DFT results

PET-OMAD-S (machine-learned potential) gives La2PtPd (Fm-3m, no. 225) (remark: without LO-TO splitting) a maximum zone-center phonon frequency (no LO-TO splitting) of 93 cm⁻¹.
HSE06 predicts that VB (Pnma, no. 62) (remark: without LO-TO splitting) has a maximum zone-center phonon frequency (no LO-TO splitting) of 803 cm⁻¹.
PBEsol gives CoPSe (P2_13, no. 198) (remark: without LO-TO splitting) a maximum zone-center phonon frequency (no LO-TO splitting) of 392 cm⁻¹.
r2SCAN gives GeV3C3Sn (Amm2) (remark: without LO-TO splitting) a maximum zone-center phonon frequency (no LO-TO splitting) of 663 cm⁻¹.